Formula	Space group	Functional	Result
YNiOs	Imma	r2SCAN	bulk modulus 168 GPa
F-43m InSb (111)A/P6$_3$/mmc MoS$_2$ (0001) interface	-	r²SCAN+rVV10 with HSE06 band edges	valence band offset ΔE$_v$ (positive if lower in the substrate) 1.05 eV; conduction band offset ΔE$_c$ (positive if lower in the substrate) -0.310 eV